First-principles data

H_i in a-In-Ga-Zn-O (In:Ga:Zn = 1:1:2), 162-atom sample no. 6
functional: HSE06 + transition-state theory with r²SCAN prefactors
remark: a learned potential made the glass; the activation energy is too high, to judge by measurements
activation energy of the defect diffusion coefficient, charge +1, 100–400 °C: 1.13 eV
log10 of the diffusion pre-exponential factor D0 in cm²/s, charge state +1, 100 to 400 °C: -1.7

a-In-Zn-O (cation ratio In:Zn = 5:1), Zn atom (bonded to 4 O; 2.91 Å from the defect) at interstitial H (charge +1; as a hydroxyl; nearest metals In at 2.5 Å, In at 2.6 Å, In at 2.7 Å, In at 2.8 Å and Zn at 2.9 Å)
functional: HSE06 on r²SCAN geometries
remark: such values missed their lab check; a learned potential made the glass
electric quadrupole interaction constant C_Q(⁶⁷Zn): -23.5 MHz

reaction SiF3CH3* → SiF2CH3* + F* on Si-terminated ZrSi2(021) (axes c < a < b)
functional: optB88-vdW//rev-vdW-DF2
remark: the same calculation in rev-vdW-DF2 missed its lab check; DFT didn't follow the whole path
activation energy from the adsorbed reactant: 0.45 eV
apparent activation barrier, referenced to the gas-phase reactant: 0.08 eV

additional silver atom in the amorphous AlN matrix, charge 0, mean over cells
functional: PBEsol on r²SCAN geometries
remark: not checked against measurements; a learned potential made the glass; charge or spin leaves the guest in some cells; may be too low, as a lower state was found; a lower path may be missing
ΔE‡ for 10 Å migration from the lowest-energy site: 2.84 eV

BN [F-43m], N antisite on the B site (NB), net spin 1 μB at charge +1 and 0 μB at charge 0
functional: DD-r²SCAN + one-dimensional multiphonon theory with HSE06 coupling
remark: from an extrapolated curve; other routes probably dominate; depends on where the coupling is taken; such values missed their lab check badly, and real capture can be far faster
direct MPE electron capture cross section at 300 K (initial charge +1): 7.7e-23 cm²

the reaction CH3C(C)CH* → CH3CCH* + C* on Al/Ru-terminated RuAl(110)
functional: harmonic transition-state theory on RPBE//rev-vdW-DF2
log10 of the rate constant of the forward reaction in s⁻¹ at 200 °C: 3.7
log10 of the rate constant of the forward reaction in s⁻¹ at 300 °C: 5.4
log10 of the rate constant of the forward reaction in s⁻¹ at 400 °C: 6.6
lg(k_rev/s⁻¹) at 300 °C, site-normalised, unit coverages: 0.2

GaP, O atom occupying a P lattice site (OP), charge 0, C3v symmetry
functional: DFT (r2SCAN)
O–Ga separation averaged over 3 neighbours of the defect's oxygen atom (64-site supercell, single-k-point sampling): 2.012 Å
total magnetic moment (spin contribution): 1 μ_B

α-quartz SiO2(0001) with 9.7 F per nm², after adsorbing 5.6 HF per nm², removal of one surface atom as H2O(g), 1.44 nm² cell
functional: RPBE//r²SCAN+rVV10
remark: not checked against measurements; a rebuilt layer, which a real surface needn't reach; an upper bound
E_removal (easiest site found, any ligands from the surface): 0.51 eV